Calculated properties

## gaseous Hf(iPr)(NMe2)3, name: tris(dimethylamido)(isopropyl)hafnium
G0W0@ωB97X-D3(BJ)//ωB97X-D3(BJ) results
remark: not checked against measurements
ionization energy of occupied level 7, counted from the highest, degenerate levels grouped: 12.9 eV
ionization energy of occupied level 8, counted from the highest, degenerate levels grouped: 13.3 eV
ionization energy of occupied level 9, counted from the highest, degenerate levels grouped: 13.7 eV
ionization energy of occupied level 10, counted from the highest, degenerate levels grouped: 14.2 eV
ionization energy of occupied level 11, counted from the highest, degenerate levels grouped: 14.6 eV
ionization energy of occupied level 12, counted from the highest, degenerate levels grouped: 15.0 eV

## gaseous WF5(OtBu), name: (tert-butoxo)pentafluorotungsten
G0W0@ωB97X-D3(BJ)//ωB97X-D3(BJ) results
remark: not checked against measurements
ionization energy of occupied level 7, counted from the highest, degenerate levels grouped: 14.9 eV
ionization energy of occupied level 8, counted from the highest, degenerate levels grouped: 15.0 eV
ionization energy of occupied level 9, counted from the highest, degenerate levels grouped: 15.0 eV
ionization energy of occupied level 10, counted from the highest, degenerate levels grouped: 15.3 eV
ionization energy of occupied level 11, counted from the highest, degenerate levels grouped: 15.7 eV
ionization energy of occupied level 12, counted from the highest, degenerate levels grouped: 16.2 eV

## gaseous CrOBr3, name: tribromooxochromium
G0W0@ωB97X-D3(BJ)//ωB97X-D3(BJ) results
remark: not checked against measurements
ionization energy of occupied level 7, counted from the highest, degenerate levels grouped: 12.1 eV
ionization energy of occupied level 8, counted from the highest, degenerate levels grouped: 12.5 eV
ionization energy of occupied level 9, counted from the highest, degenerate levels grouped: 12.6 eV
ionization energy of occupied level 10, counted from the highest, degenerate levels grouped: 12.6 eV
ionization energy of occupied level 11, counted from the highest, degenerate levels grouped: 12.8 eV
ionization energy of occupied level 12, counted from the highest, degenerate levels grouped: 13.3 eV

## gaseous Ni(OH)(Me-amd), name: (N,N'-dimethylacetamidinato)(hydroxo)nickel
G0W0@ωB97X-D3(BJ)//ωB97X-D3(BJ) results
remark: not checked against measurements
ionization energy of occupied level 7, counted from the highest, degenerate levels grouped: 10.7 eV
ionization energy of occupied level 8, counted from the highest, degenerate levels grouped: 10.8 eV
ionization energy of occupied level 9, counted from the highest, degenerate levels grouped: 11.0 eV
ionization energy of occupied level 10, counted from the highest, degenerate levels grouped: 11.4 eV
ionization energy of occupied level 11, counted from the highest, degenerate levels grouped: 11.5 eV
ionization energy of occupied level 12, counted from the highest, degenerate levels grouped: 11.8 eV

## gaseous AlMe(OAc), name: (acetato)(methyl)aluminium
G0W0@ωB97X-D3(BJ)//ωB97X-D3(BJ) results
remark: not checked against measurements
ionization energy of occupied level 7, counted from the highest, degenerate levels grouped: 13.8 eV
ionization energy of occupied level 8, counted from the highest, degenerate levels grouped: 14.6 eV
ionization energy of occupied level 9, counted from the highest, degenerate levels grouped: 15.1 eV
ionization energy of occupied level 10, counted from the highest, degenerate levels grouped: 16.8 eV
ionization energy of occupied level 11, counted from the highest, degenerate levels grouped: 17.2 eV
ionization energy of occupied level 12, counted from the highest, degenerate levels grouped: 19.2 eV

## gaseous (SiMe2O)3, name: hexamethylcyclotrisiloxane
G0W0@ωB97X-D3(BJ)//ωB97X-D3(BJ) results
ionization energy of occupied level 7, counted from the highest, degenerate levels grouped: 13.9 eV
ionization energy of occupied level 8, counted from the highest, degenerate levels grouped: 13.9 eV
ionization energy of occupied level 9, counted from the highest, degenerate levels grouped: 14.2 eV
ionization energy of occupied level 10, counted from the highest, degenerate levels grouped: 14.4 eV
ionization energy of occupied level 11, counted from the highest, degenerate levels grouped: 14.8 eV
ionization energy of occupied level 12, counted from the highest, degenerate levels grouped: 15.0 eV

## gaseous Ir(OAc), name: (acetato)iridium
G0W0@ωB97X-D3(BJ)//ωB97X-D3(BJ) results
remark: not checked against measurements; a ground state's spin is unsure
ionization energy of occupied level 7, counted from the highest, degenerate levels grouped: 9.6 eV
ionization energy of occupied level 8, counted from the highest, degenerate levels grouped: 9.8 eV
ionization energy of occupied level 9, counted from the highest, degenerate levels grouped: 11.1 eV
ionization energy of occupied level 10, counted from the highest, degenerate levels grouped: 11.6 eV
ionization energy of occupied level 11, counted from the highest, degenerate levels grouped: 12.0 eV
ionization energy of occupied level 12, counted from the highest, degenerate levels grouped: 12.3 eV

## gaseous GeH3(OiPr), name: isopropoxygermane
G0W0@ωB97X-D3(BJ)//ωB97X-D3(BJ) results
ionization energy of occupied level 7, counted from the highest, degenerate levels grouped: 13.9 eV
ionization energy of occupied level 8, counted from the highest, degenerate levels grouped: 14.9 eV
ionization energy of occupied level 9, counted from the highest, degenerate levels grouped: 15.5 eV
ionization energy of occupied level 10, counted from the highest, degenerate levels grouped: 16.1 eV
ionization energy of occupied level 11, counted from the highest, degenerate levels grouped: 18.5 eV
ionization energy of occupied level 12, counted from the highest, degenerate levels grouped: 19.6 eV

## gaseous SiF2I2, name: difluorodiiodosilane
G0W0@ωB97X-D3(BJ)//ωB97X-D3(BJ) results
ionization energy of occupied level 7, counted from the highest, degenerate levels grouped: 15.9 eV
ionization energy of occupied level 8, counted from the highest, degenerate levels grouped: 16.3 eV
ionization energy of occupied level 9, counted from the highest, degenerate levels grouped: 17.1 eV
ionization energy of occupied level 10, counted from the highest, degenerate levels grouped: 18.1 eV
ionization energy of occupied level 11, counted from the highest, degenerate levels grouped: 19.6 eV

## gaseous SiBr2I2, name: dibromodiiodosilane
G0W0@ωB97X-D3(BJ)//ωB97X-D3(BJ) results
ionization energy of occupied level 7, counted from the highest, degenerate levels grouped: 13.4 eV
ionization energy of occupied level 8, counted from the highest, degenerate levels grouped: 13.7 eV
ionization energy of occupied level 9, counted from the highest, degenerate levels grouped: 16.9 eV

## gaseous AlH(NCO), name: hydrido(isocyanato)aluminium
G0W0@ωB97X-D3(BJ)//ωB97X-D3(BJ) results
remark: not checked against measurements
ionization energy of occupied level 7, counted from the highest, degenerate levels grouped: 17.1 eV
ionization energy of occupied level 8, counted from the highest, degenerate levels grouped: 18.4 eV
ionization energy of occupied level 9, counted from the highest, degenerate levels grouped: 28.7 eV
ionization energy of occupied level 10, counted from the highest, degenerate levels grouped: 33.8 eV

## gaseous GeF3Cl, name: chlorotrifluorogermane
G0W0@ωB97X-D3(BJ)//ωB97X-D3(BJ) results
remark: not checked against measurements
ionization energy of occupied level 7, counted from the highest, degenerate levels grouped: 20.7 eV
ionization energy of occupied level 8, counted from the highest, degenerate levels grouped: 26.8 eV
ionization energy of occupied level 9, counted from the highest, degenerate levels grouped: 37.7 eV

## gaseous Ga(tBu)2, name: bis(tert-butyl)gallium
G0W0@ωB97X-D3(BJ)//ωB97X-D3(BJ) results
remark: not checked against measurements
ionization energy of occupied level 7, counted from the highest, degenerate levels grouped: 11.8 eV
ionization energy of occupied level 8, counted from the highest, degenerate levels grouped: 13.1 eV
ionization energy of occupied level 9, counted from the highest, degenerate levels grouped: 13.5 eV
ionization energy of occupied level 10, counted from the highest, degenerate levels grouped: 13.7 eV
ionization energy of occupied level 11, counted from the highest, degenerate levels grouped: 14.8 eV
ionization energy of occupied level 12, counted from the highest, degenerate levels grouped: 15.2 eV

## gaseous GeF2I2, name: difluorodiiodogermane
G0W0@ωB97X-D3(BJ)//ωB97X-D3(BJ) results
ionization energy of occupied level 7, counted from the highest, degenerate levels grouped: 16.0 eV
ionization energy of occupied level 8, counted from the highest, degenerate levels grouped: 16.6 eV
ionization energy of occupied level 9, counted from the highest, degenerate levels grouped: 19.0 eV

## gaseous YMe3, name: trimethylyttrium
G0W0@ωB97X-D3(BJ)//ωB97X-D3(BJ) results
remark: not checked against measurements
ionization energy of occupied level 7, counted from the highest, degenerate levels grouped: 32.5 eV

## gaseous CrOF2, name: difluorooxochromium
G0W0@ωB97X-D3(BJ)//ωB97X-D3(BJ) results
remark: not checked against measurements
ionization energy of occupied level 7, counted from the highest, degenerate levels grouped: 15.0 eV
ionization energy of occupied level 8, counted from the highest, degenerate levels grouped: 15.2 eV
ionization energy of occupied level 9, counted from the highest, degenerate levels grouped: 15.4 eV
ionization energy of occupied level 10, counted from the highest, degenerate levels grouped: 15.8 eV
ionization energy of occupied level 11, counted from the highest, degenerate levels grouped: 16.0 eV
ionization energy of occupied level 12, counted from the highest, degenerate levels grouped: 16.2 eV

## gaseous HfMe(NMe2), name: (dimethylamido)(methyl)hafnium
G0W0@ωB97X-D3(BJ)//ωB97X-D3(BJ) results
remark: not checked against measurements; the spin-orbit correction may lower a closed shell slightly too much
ionization energy of occupied level 7, counted from the highest, degenerate levels grouped: 14.1 eV
ionization energy of occupied level 8, counted from the highest, degenerate levels grouped: 15.3 eV
ionization energy of occupied level 9, counted from the highest, degenerate levels grouped: 15.7 eV
ionization energy of occupied level 10, counted from the highest, degenerate levels grouped: 16.0 eV
ionization energy of occupied level 11, counted from the highest, degenerate levels grouped: 20.1 eV
ionization energy of occupied level 12, counted from the highest, degenerate levels grouped: 21.3 eV

## gaseous GeF(hmds), name: (bis(trimethylsilyl)amido)fluorogermanium
G0W0@ωB97X-D3(BJ)//ωB97X-D3(BJ) results
ionization energy of occupied level 7, counted from the highest, degenerate levels grouped: 13.2 eV
ionization energy of occupied level 8, counted from the highest, degenerate levels grouped: 13.2 eV
ionization energy of occupied level 9, counted from the highest, degenerate levels grouped: 13.3 eV
ionization energy of occupied level 10, counted from the highest, degenerate levels grouped: 13.6 eV
ionization energy of occupied level 11, counted from the highest, degenerate levels grouped: 13.8 eV
ionization energy of occupied level 12, counted from the highest, degenerate levels grouped: 14.0 eV

## gaseous SiF3Cl, name: chlorotrifluorosilane
G0W0@ωB97X-D3(BJ)//ωB97X-D3(BJ) results
ionization energy of occupied level 7, counted from the highest, degenerate levels grouped: 18.9 eV

## gaseous IrI(CO)3, name: tricarbonyliodoiridium
G0W0@ωB97X-D3(BJ)//ωB97X-D3(BJ) results
remark: not checked against measurements
ionization energy of occupied level 7, counted from the highest, degenerate levels grouped: 11.6 eV
ionization energy of occupied level 8, counted from the highest, degenerate levels grouped: 15.5 eV
ionization energy of occupied level 9, counted from the highest, degenerate levels grouped: 16.5 eV
ionization energy of occupied level 10, counted from the highest, degenerate levels grouped: 17.0 eV
ionization energy of occupied level 11, counted from the highest, degenerate levels grouped: 17.3 eV
ionization energy of occupied level 12, counted from the highest, degenerate levels grouped: 18.1 eV

## gaseous Nb(O)Et3, name: triethyloxoniobium
G0W0@ωB97X-D3(BJ)//ωB97X-D3(BJ) results
remark: not checked against measurements
ionization energy of occupied level 7, counted from the highest, degenerate levels grouped: 13.2 eV
ionization energy of occupied level 8, counted from the highest, degenerate levels grouped: 14.6 eV
ionization energy of occupied level 9, counted from the highest, degenerate levels grouped: 14.8 eV
ionization energy of occupied level 10, counted from the highest, degenerate levels grouped: 15.3 eV
ionization energy of occupied level 11, counted from the highest, degenerate levels grouped: 15.6 eV
ionization energy of occupied level 12, counted from the highest, degenerate levels grouped: 20.0 eV

## gaseous SiEtCl2, name: dichloro(ethyl)silicon
G0W0@ωB97X-D3(BJ)//ωB97X-D3(BJ) results
remark: not checked against measurements
ionization energy of occupied level 7, counted from the highest, degenerate levels grouped: 13.2 eV
ionization energy of occupied level 8, counted from the highest, degenerate levels grouped: 13.8 eV
ionization energy of occupied level 9, counted from the highest, degenerate levels grouped: 14.1 eV
ionization energy of occupied level 10, counted from the highest, degenerate levels grouped: 15.1 eV
ionization energy of occupied level 11, counted from the highest, degenerate levels grouped: 16.0 eV
ionization energy of occupied level 12, counted from the highest, degenerate levels grouped: 16.8 eV

## gaseous CoCl2(AsH3), name: (arsine)dichlorocobalt
G0W0@ωB97X-D3(BJ)//ωB97X-D3(BJ) results
remark: not checked against measurements
ionization energy of occupied level 7, counted from the highest, degenerate levels grouped: 11.4 eV
ionization energy of occupied level 8, counted from the highest, degenerate levels grouped: 11.5 eV
ionization energy of occupied level 9, counted from the highest, degenerate levels grouped: 11.6 eV
ionization energy of occupied level 10, counted from the highest, degenerate levels grouped: 11.7 eV
ionization energy of occupied level 11, counted from the highest, degenerate levels grouped: 11.9 eV
ionization energy of occupied level 12, counted from the highest, degenerate levels grouped: 12.1 eV

## gaseous BH(OH)2, name: dihydroxyborane
G0W0@ωB97X-D3(BJ)//ωB97X-D3(BJ) results
ionization energy of occupied level 7, counted from the highest, degenerate levels grouped: 19.7 eV

## gaseous Al(tBu)2, name: bis(tert-butyl)aluminium
G0W0@ωB97X-D3(BJ)//ωB97X-D3(BJ) results
remark: not checked against measurements
ionization energy of occupied level 7, counted from the highest, degenerate levels grouped: 11.8 eV
ionization energy of occupied level 8, counted from the highest, degenerate levels grouped: 13.1 eV
ionization energy of occupied level 9, counted from the highest, degenerate levels grouped: 13.5 eV
ionization energy of occupied level 10, counted from the highest, degenerate levels grouped: 13.7 eV
ionization energy of occupied level 11, counted from the highest, degenerate levels grouped: 14.8 eV
ionization energy of occupied level 12, counted from the highest, degenerate levels grouped: 15.2 eV

## gaseous RhCp(CO)(thf), name: carbonyl(cyclopentadienyl)(tetrahydrofuran)rhodium
G0W0@ωB97X-D3(BJ)//ωB97X-D3(BJ) results
remark: not checked against measurements
ionization energy of occupied level 7, counted from the highest, degenerate levels grouped: 11.2 eV
ionization energy of occupied level 8, counted from the highest, degenerate levels grouped: 12.5 eV
ionization energy of occupied level 9, counted from the highest, degenerate levels grouped: 12.7 eV
ionization energy of occupied level 10, counted from the highest, degenerate levels grouped: 13.1 eV
ionization energy of occupied level 11, counted from the highest, degenerate levels grouped: 13.2 eV
ionization energy of occupied level 12, counted from the highest, degenerate levels grouped: 13.6 eV

## gaseous SiH2(OMe), name: dihydrido(methoxo)silicon
G0W0@ωB97X-D3(BJ)//ωB97X-D3(BJ) results
remark: not checked against measurements
ionization energy of occupied level 7, counted from the highest, degenerate levels grouped: 15.0 eV
ionization energy of occupied level 8, counted from the highest, degenerate levels grouped: 15.4 eV
ionization energy of occupied level 9, counted from the highest, degenerate levels grouped: 16.0 eV
ionization energy of occupied level 10, counted from the highest, degenerate levels grouped: 18.0 eV
ionization energy of occupied level 11, counted from the highest, degenerate levels grouped: 18.3 eV
ionization energy of occupied level 12, counted from the highest, degenerate levels grouped: 22.9 eV

## gaseous OsS, name: osmium monosulfide
G0W0@ωB97X-D3(BJ)//ωB97X-D3(BJ) results
remark: not checked against measurements
ionization energy of occupied level 7, counted from the highest, degenerate levels grouped: 12.2 eV
ionization energy of occupied level 8, counted from the highest, degenerate levels grouped: 12.5 eV
ionization energy of occupied level 9, counted from the highest, degenerate levels grouped: 20.4 eV
ionization energy of occupied level 10, counted from the highest, degenerate levels grouped: 21.2 eV

## gaseous Ir(hfac)(C2H4), name: (ethylene)(hexafluoroacetylacetonato)iridium
G0W0@ωB97X-D3(BJ)//ωB97X-D3(BJ) results
remark: not checked against measurements
ionization energy of occupied level 7, counted from the highest, degenerate levels grouped: 12.3 eV
ionization energy of occupied level 8, counted from the highest, degenerate levels grouped: 13.0 eV
ionization energy of occupied level 9, counted from the highest, degenerate levels grouped: 13.0 eV
ionization energy of occupied level 10, counted from the highest, degenerate levels grouped: 14.9 eV
ionization energy of occupied level 11, counted from the highest, degenerate levels grouped: 15.1 eV
ionization energy of occupied level 12, counted from the highest, degenerate levels grouped: 15.2 eV

## gaseous Mo(O)H2, name: dihydridooxomolybdenum
G0W0@ωB97X-D3(BJ)//ωB97X-D3(BJ) results
remark: not checked against measurements
ionization energy of occupied level 7, counted from the highest, degenerate levels grouped: 14.1 eV
ionization energy of occupied level 8, counted from the highest, degenerate levels grouped: 14.2 eV
ionization energy of occupied level 9, counted from the highest, degenerate levels grouped: 28.6 eV

## gaseous TaF5(SMe2), name: (dimethyl sulfide)pentafluorotantalum
G0W0@ωB97X-D3(BJ)//ωB97X-D3(BJ) results
remark: not checked against measurements
ionization energy of occupied level 7, counted from the highest, degenerate levels grouped: 15.5 eV
ionization energy of occupied level 8, counted from the highest, degenerate levels grouped: 15.8 eV
ionization energy of occupied level 9, counted from the highest, degenerate levels grouped: 16.3 eV
ionization energy of occupied level 10, counted from the highest, degenerate levels grouped: 16.7 eV
ionization energy of occupied level 11, counted from the highest, degenerate levels grouped: 17.1 eV
ionization energy of occupied level 12, counted from the highest, degenerate levels grouped: 17.3 eV

## gaseous Ti(NEtMe)4, name: tetrakis(ethylmethylamido)titanium
G0W0@ωB97X-D3(BJ)//ωB97X-D3(BJ) results
remark: not checked against measurements
ionization energy of occupied level 7, counted from the highest, degenerate levels grouped: 12.8 eV
ionization energy of occupied level 8, counted from the highest, degenerate levels grouped: 13.6 eV
ionization energy of occupied level 9, counted from the highest, degenerate levels grouped: 13.6 eV
ionization energy of occupied level 10, counted from the highest, degenerate levels grouped: 14.5 eV
ionization energy of occupied level 11, counted from the highest, degenerate levels grouped: 15.3 eV
ionization energy of occupied level 12, counted from the highest, degenerate levels grouped: 15.7 eV